Computed values

When cadmium metaarsenate (space group P6₃/mcm) is calculated with HISS, the computed HISS band gap is 5.36 eV and the computed HISS minimum direct gap minus fundamental gap is 0.04 eV.

When Mg₄Zn₃O₇ (space group C2/m) is calculated with HISS, the computed HISS band gap is 5.16 eV and the computed HISS minimum direct gap minus fundamental gap is 0.79 eV.